First-principles data

We ran PBEsol on CoNi3 [R-3m] (-1% uniaxial strain along [0001]) and found that its strain averaged over the two transverse directions is 0.218 %.
When ordered HfSn$_{0.25}$Ge$_{0.25}$Si$_{0.5}$O$_{4}$ [P$\bar{4}$m2] (-1.6% uniaxial strain along [001]) is calculated with PBEsol, the strain averaged over the two transverse directions is 0.502 %.
When D023 HfAl$_{3}$ (-1% uniaxial strain along [001]) is calculated with PBEsol, the strain averaged over the two transverse directions is 0.203 %.
When Y$_{4}$CdAs$_{4}$S [R3m] (+1% uniaxial strain along [0001]) is calculated with PBE, the strain averaged over the two transverse directions is -0.412 %.
When NaFeAs [P4/nmm] (+2% uniaxial strain along [001]) is calculated with PBE (remark: doubtful), the strain averaged over the two transverse directions is -0.338 %.
We ran PBEsol on 14H-SiC (-0.8% uniaxial strain along [11-20]) and found that its strain averaged over the two transverse directions is 0.120 %.
We ran PBEsol on B$_{2}$NP [P3m1] (+3% uniaxial strain along [0001]) and found that its strain averaged over the two transverse directions is -0.347 %.
We ran PBE on In4SiGe3O14 [R-3m] (-2% uniaxial strain along [1-100]) and found that its strain averaged over the two transverse directions is 0.685 %.
When Sb$_{2}$SeTe$_{2}$ [R3m] (+1% uniaxial strain along [11-20]) is calculated with r2SCAN+D3(BJ), the strain averaged over the two transverse directions is -0.337 %.
When ordered Zr$_{0.5}$Ti$_{0.5}$O$_{2}$ [I$\bar{4}$m2] (+1.5% uniaxial strain along [001]) is calculated with PBE, the strain averaged over the two transverse directions is -0.480 %.
We ran PBE on TaWC$_{2}$ [P3m1] (-1.2% uniaxial strain along [1-100]) and found that its strain averaged over the two transverse directions is 0.456 %.
When Ge$_{2}$SbGaTe$_{5}$ [P3m1] (+2.4% uniaxial strain along [0001]) is calculated with rev-vdW-DF2, the strain averaged over the two transverse directions is -0.596 %.
When Ti$_{2}$VCN$_{2}$ [P$\bar{3}$m1] (-0.8% uniaxial strain along [0001]) is calculated with PBE (remark: doubtful), the strain averaged over the two transverse directions is 0.198 %.
We ran PBEsol on beta-Si$_{3}$N$_{4}$ (-1.5% uniaxial strain along [0001]) and found that its strain averaged over the two transverse directions is 0.280 %.
We ran PBEsol on YNi$_{2}$Si$_{2}$ [I4/mmm] (-2% uniaxial strain along [001]) and found that its strain averaged over the two transverse directions is 0.685 %.
When h-BN [P63/mmc] (-0.8% uniaxial strain along [11-20]) is calculated with rev-vdW-DF2, the strain averaged over the two transverse directions is 0.068 %.
When Ruddlesden–Popper Sr3Ti2O7 [I4/mmm] (-0.8% uniaxial strain along [110]) is calculated with PBE, the strain averaged over the two transverse directions is 0.195 %.
When Gd$_{2}$CuO$_{4}$ [I4/mmm] (-0.5% uniaxial strain along [110]) is calculated with PBEsol, the strain averaged over the two transverse directions is 0.114 %.
When rutile HfO$_{2}$ [P4$_{2}$/mnm] (+2% uniaxial strain along [110]) is calculated with PBEsol, the strain averaged over the two transverse directions is -0.255 %.
When hexagonal CsCdBr$_{3}$ (+2% uniaxial strain along [11-20]) is calculated with PBE, the strain averaged over the two transverse directions is -0.443 %.
When NbW3S7Se [P3m1] (+0.8% uniaxial strain along [11-20]) is calculated with r2SCAN+D3(BJ), the strain averaged over the two transverse directions is -0.154 %.
We ran PBEsol on Sr$_{5}$Bi$_{3}$ [P6$_{3}$/mcm] (+1.5% uniaxial strain along [1-100]) and found that its strain averaged over the two transverse directions is -0.353 %.
We ran PBEsol on K4PtNiH4 [P4/mmm] (under uniaxial strain of -1% in the [110] direction) and found that its strain averaged over the two transverse directions is 0.168 %.
We ran r²SCAN on VSiC$_{2}$ [P6$_{3}$mc] (-0.75% uniaxial strain along [1-100]) and found that its strain averaged over the two transverse directions is 0.170 %.
When InGaZnO$_{4}$ [R3m] (-0.5% uniaxial strain along [0001]) is calculated with PBEsol, the strain averaged over the two transverse directions is 0.161 %.
When FeCoPd [P3m1] (+2% uniaxial strain along [0001]) is calculated with PBEsol, the strain averaged over the two transverse directions is -0.737 %.
We ran PBE on Ni2In-type MnNiGe (+1.5% uniaxial strain along [1-100]) and found that its strain averaged over the two transverse directions is -0.422 %.
When ordered In$_{0.5}$Al$_{0.5}$P$_{0.5}$As$_{0.5}$ [P3m1] (+3% uniaxial strain along [11-20]) is calculated with PBE, the strain averaged over the two transverse directions is -0.769 %.
We ran PBE+D3(BJ) on ordered ZrS$_{0.5}$SeTe$_{0.5}$ [P3m1] (-2% uniaxial strain along [1-100]) and found that its strain averaged over the two transverse directions is 0.835 %.
When Hf$_{2}$Si$_{2}$PI [P4mm] (+1% uniaxial strain along [001]) is calculated with PBEsol, the strain averaged over the two transverse directions is -0.162 %.
When NiAs-type NiSb (-2% uniaxial strain along [0001]) is calculated with r²SCAN, the strain averaged over the two transverse directions is 0.588 %.
When β-quartz SiO$_{2}$ (-1.2% uniaxial strain along [1-100]) is calculated with PBEsol, the strain averaged over the two transverse directions is 0.388 %.